Computed values

* magnesia in Fm-3m, cubic, Ga_{Mg}, charge 0, spin 1/2, about Oh symmetry, nucleus: Ga with 6 O at 2.16 to 2.19 Å, part of the defect and with the most spin: PBEsol on HSE06 geometries (remark: this charge is never the stable one) quadrupole coupling eQVzz/h of ⁶⁹Ga 0.00 MHz, net spin on the atom (in its Voronoi cell) 0.309 electrons
* Ti/Rh(100), single adatom at a close-packed step: transition-state theory on r2SCAN+rVV10 with PBEsol's prefactor (remark: this method missed its lab check on barriers; the program warned about an electronic state; the slab's magnetism may be an artefact) rate per path of hopping on the terrace (25 °C) 0.59 s⁻¹, rate per path of hopping on the terrace (100 °C) 210 s⁻¹, rate per path of hopping on the terrace (250 °C) 160000 s⁻¹, rate per path of hopping on the terrace (400 °C) 6.5e+06 s⁻¹